LDA run on Cd4SnS3Te2 in I4mm, on the lattice of Pb4SnS3Te2 finished: avg. NN distance r_NN = 2.645 Å, average distance from the Cd site to its 6 nearest neighbors = 3.024 Å
SevenNet-0 (machine-learned potential) run on NiIr in Pm-3m, at 1.5 GPa finished: elastic constant C11 = 209.4 GPa, elastic constant C12 = 246.3 GPa, elastic constant C44 = 115.2 GPa
r²SCAN run on monoclinic hafnium dioxide in P21/c (remark: doubtful) finished: harmonic mean of the directional hole effective masses = 2.545 m_e
PBE+D3(BJ) run on Se3Cl2 in P21/c, uniaxial [100] strain of +2.4% finished: mean atomic volume = 26.2 Å3/atom